{"formula": "ordered NbGa0.5Al1.5", "sg": "R-3m", "case": "at 6 GPa", "xc": "PBEsol", "remark": "without LO-TO splitting", "top zone-centre optical mode [1/cm]": 571}
{"formula": "Ge3SiTi4Zr4", "sg": "I4mm", "xc": "MS1", "remark": "doubtful: it includes the strain energy of another functional's geometry", "E_f [eV atom⁻¹]": -0.78}
{"formula": "HfIr2Sc2", "sg": "P-3m1", "xc": "SCAN", "electronic density of states near the Fermi level (within about 0.2 eV) [states/eV per atom]": 0.539}
{"formula": "PSi", "sg": "P-3m1", "case": "biaxial ε∥ = +2%, (0001) plane", "measured": "unstrained PSi (Cmc21): density 2.4 g/cm³ (powder)", "xc": "r²SCAN+D3(BJ)", "cell parameter a [Å]": 3.590, "unit-cell parameter c [Å]": 7.467, "mass per unit volume [g/cc]": 2.353, "mean nearest-neighbour distance [Å]": 2.280, "shortest center-to-vertex distance in the P coordination polyhedron [Å]": 2.280, "longest P bond length in the first coordination shell [Å]": 2.280}
{"formula": "Y2TiNbSi2", "sg": "P-4m2", "xc": "PET-OMat-S (machine-learned potential)", "Voigt–Reuss–Hill shear modulus [GPa]": 41.06, "Hill-averaged Young's modulus [GPa]": 106.8, "elastic stiffness coefficient c11 [GPa]": 123.3, "elastic stiffness coefficient c12 [GPa]": 96.53, "elastic stiffness coefficient c13 [GPa]": 55.93, "elastic stiffness coefficient c33 [GPa]": 141.9}
{"formula": "Cd2S3Zn", "sg": "Cmc21", "xc": "r²SCAN", "E_f [eV atom⁻¹]": -0.87}
{"formula": "AlNbW", "sg": "Cmcm", "xc": "PET-OMat-S (machine-learned potential)", "cell volume per atom [Å^3/atom]": 16.6}
{"formula": "Ag2Al2SSe2Te", "sg": "C2", "case": "biaxial ε∥ = -0.5%, (001) plane", "xc": "r²SCAN", "cell volume per atom [Å^3/atom]": 25.0}